Computed values

formula  space group  system  method  remark  result
SrScAgTe3  No. 11  (001) slab, 9.5 Å thin film  DFT-PBEsol  -  surface energy 0.3 J/m²
Sr2TeI2  No. 164  substitutional chlorine impurity at the tellurium site (Cl_Te), 1 of 7 replaced  r²SCAN+D3(BJ)  doubtful  substitution energy 0.5 eV
TaNbAl2  No. 123  neutral niobium vacancy (V_Nb), calculated in a cell of 32 atoms  TM  -  density of states within about 0.4 eV of the Fermi level 0.495 states/eV per atom
YCo4Al  No. 187  substitutional platinum impurity at the cobalt site (Pt_Co) (6-fold site), 1 of 24 replaced  DFT-PBEsol  -  density of states within about 0.4 eV of the Fermi level 1.108 states/eV per atom; spin polarisation near the Fermi level -50.98 %; net spin moment of the cell 24.16 μB; largest spin moment on one atom 1.377 μB